DFT results

| compound | system | method | remark | result |
|---|---|---|---|---|
| hydroxylated monoclinic HfO2(001), with 7.6 bridging OH per nm², then modified (OH replaced by Br: 3.8 per nm²) | recoil ejection of Br from the surface, 1.06 nm² slab at 0 K, Br launched along the outward normal from 0.87 Å below the top atom, 2 bonds to substrate Hf | PBEsol on r2SCAN geometries | not checked against measurements | rigid dissociation energy for loss of neutral Br (no atoms relaxed) 5.48 eV |
| amorphous SiO₂ surface model (OH coverage = 4.1 nm⁻²) | band of the bend of CH bonded to two C and Hf (the 6th highest in wavenumber of 6 such; 3 modes per cell) at the reacting site before the step O-H* + (O)2Hf(C5H5)(NMe2)* → (O)3Hf(C5H5)* + HNMe2 (earlier: HfCp(NMe2)3 binds at O-H and loses NMe2 as HNMe2, then the grafted group loses NMe2 as HNMe2 to another O-H), 1.5 nm² surface cell | r2SCAN+rVV10 | such values missed their lab check in r2SCAN+rVV10; one small patch, and a learned potential made the glass | lower end of the band's harmonic frequency range 812 cm-1; highest harmonic frequency in the band 825 cm-1 |